| formula | space group | theory | gravimetric heat capacity at constant volume (298 K) [kJ/(kg K)] |
|---|---|---|---|
| SbBO3 | Cc | r²SCAN+rVV10 | 0.455 |
| YInSe2 | R3m | r²SCAN+rVV10 | 0.268 |
| Sr3PBr3 | I4132 | r²SCAN+rVV10 | 0.316 |
| Zn2AlCr3S8 | R-3m | r²SCAN | 0.535 |
| In7AlP8 | F-43m | r²SCAN+rVV10 | 0.330 |
| CsNaHfO3 | Cmcm | r²SCAN | 0.328 |
| lithium tetrafluoroaurate (LiAuF4) | C2/c | r²SCAN | 0.439 |
| ZnMnO(PO4) | C2/c | r²SCAN+U | 0.593 |